W (space group Im3̄m), random substitution of tungsten by magnesium, 6.0 defects per 100 lattice sites, static lattice, directionally averaged
functional: LDA + Kubo-Greenwood on PBEsol geometries
remark: spin-orbit coupling, which is left out, would probably raise it
residual resistivity ρ_0: 41.9 μΩ cm
concentration-normalised residual resistivity of the defects: 7.0 μΩ cm per % of sites

Al3Sc (space group Pm-3m), randomly placed Ta atoms on Sc sites, 2.9 per 100 lattice sites, or 12% of the Sc sites, atoms at rest, averaged over directions
functional: r2SCAN + Kubo-Greenwood on PBEsol geometries
residual resistivity ρ_0: 13.9 μΩ cm
concentration-normalised residual resistivity of the defects: 4.8 μΩ cm per % of sites

NiSi (space group Pnma), randomly placed Mg atoms on Si sites, 3.1 per 100 lattice sites, or 6% of the Si sites, atoms at rest, averaged over directions
functional: PBEsol + Kubo-Greenwood
remark: over 15% unsure, as the sampled cells differ
residual resistivity ρ_0: 22.7 μΩ cm
concentration-normalised residual resistivity of the defects: 7.3 μΩ cm per % of sites

Cu (space group Fm3̄m), random substitution of copper by platinum, 12.0 defects per 100 lattice sites, static lattice, directionally averaged
functional: PBEsol + Kubo-Greenwood
remark: spin-orbit coupling, which is left out, would probably raise it
residual resistivity ρ_0: 17.2 μΩ cm
concentration-normalised residual resistivity of the defects: 1.4 μΩ cm per % of sites

CuAl (space group C2/m), randomly placed N atoms on Cu sites, 6.0 per 100 lattice sites, or 12% of the Cu sites, atoms at rest, averaged over directions
functional: PBEsol + Kubo-Greenwood
remark: the lattice partly rebuilt itself on relaxing
residual resistivity ρ_0: 96.5 μΩ cm
concentration-normalised residual resistivity of the defects: 16 μΩ cm per % of sites

CoSi2 (space group Fm-3m), randomly placed F atoms on Co sites, 2.9 per 100 lattice sites, or 9% of the Co sites, atoms at rest, averaged over directions
functional: LDA + Kubo-Greenwood on PBEsol geometries
remark: many defects may have changed form on relaxing; not fully relaxed
residual resistivity ρ_0: 70.5 μΩ cm
concentration-normalised residual resistivity of the defects: 24 μΩ cm per % of sites

a-Ru₃₆W₅₄C₁₀, melt-quenched, static structure
functional: r2SCAN + Kubo-Greenwood on PBEsol geometries
remark: this method missed its lab check on glasses; a learned potential made the glass
residual resistivity: 136 μΩ cm

Mo (space group Im3̄m), random substitution of molybdenum by chlorine, 3.0 defects per 100 lattice sites, static lattice, directionally averaged
functional: r2SCAN + Kubo-Greenwood on PBEsol geometries
residual resistivity ρ_0: 29.5 μΩ cm
concentration-normalised residual resistivity of the defects: 9.8 μΩ cm per % of sites

Rh (space group Fm3̄m), random substitution of rhodium by copper, 2.9 defects per 100 lattice sites, static lattice, directionally averaged
functional: r2SCAN + Kubo-Greenwood on PBEsol geometries
residual resistivity ρ_0: 7.4 μΩ cm
concentration-normalised residual resistivity of the defects: 2.6 μΩ cm per % of sites

a-Mo₅₄N₃₆O₁₀, melt-quenched, static structure
functional: r2SCAN + Kubo-Greenwood on PBEsol geometries
remark: this method missed its lab check on glasses; not fully relaxed; a learned potential made the glass
residual resistivity: 233 μΩ cm

Ti-Al compound TiAl (space group P4/mmm), random distribution of interstitial carbon, 5.9 defects per 100 lattice sites, static lattice, directionally averaged
functional: r2SCAN + Kubo-Greenwood on PBEsol geometries
remark: not checked against measurements
residual resistivity ρ_0: 46.3 μΩ cm
concentration-normalised residual resistivity of the defects: 7.9 μΩ cm per % of sites

Ni-Al compound Ni₂Al₃ (space group P3̄m1), random substitution of nickel by nitrogen, Ni-site fraction 15%, overall site fraction 6.0/100, no phonons, direction-averaged
functional: LDA + Kubo-Greenwood on PBEsol geometries
remark: many defects may have changed form on relaxing
residual resistivity ρ_0: 117 μΩ cm
concentration-normalised residual resistivity of the defects: 20 μΩ cm per % of sites